## KInSTe in Cc
r2SCAN+SOC results
harmonic mean of the directional hole effective masses: 0.735 m_0

## InAlSe3 in R3c
DFT (LDA) results
remark: doubtful: the gap is so narrow that the bands may be inverted
harmonic mean of the directional hole effective masses: 0.485 m_0

## AuGaS2 in R-3m
DFT (r2SCAN) results
harmonic mean of the directional hole effective masses: 0.551 m_0

## CsRbSe in P42/mmc
DFT (r2SCAN) results
harmonic mean of the directional hole effective masses: 2.090 m_0
Hill shear modulus: 5.32 GPa
Young's modulus (Voigt–Reuss–Hill average): 14.17 GPa
elastic modulus C11: 21.28 GPa
elastic modulus C12: 11.61 GPa

## ZnSiN2 in R-3m
GLLB-SC results
harmonic mean of the directional hole effective masses: 0.689 m_0

## Sr6SnS8 in Fm-3m
DFT (LDA) results
harmonic mean of the directional hole effective masses: 0.582 m_0

## Na2ThAs2 in P-3m1
DFT (r2SCAN) results
remark: doubtful
harmonic mean of the directional hole effective masses: 1.000 m_0

## MgZn5S2Te4 in Cm
DFT-PBEsol results
remark: doubtful
harmonic mean of the directional hole effective masses: 0.248 m_0